Calculated properties

zinc blende gallium arsenide (+1.5% equibiaxial strain in (001)) was studied in DFT (r2SCAN), where its lowest zone-centre optic mode frequency (negative when imaginary) equals 258.0 cm⁻¹.

Within PET-OMat-S (machine-learned potential), VSnS₄ in No. 65 is found to have a lowest zone-centre optic mode frequency (negative when imaginary) of -40.02 cm⁻¹.

Within DFT (PBEsol), In₅GaAs₆ in No. 115 (under 0.5 GPa pressure) is found to have a lowest zone-centre optic mode frequency (negative when imaginary) of 40.30 cm⁻¹.

Within DFT (PBEsol), hexagonal InGaO3 in P63/mmc (+1.5% uniaxial strain along [0001]) is found to have a lowest zone-centre optic mode frequency (negative when imaginary) of 81.96 cm⁻¹, an average electronic part of the relative permittivity of 4.577 and a directionally averaged long-wavelength refractive index of 2.139.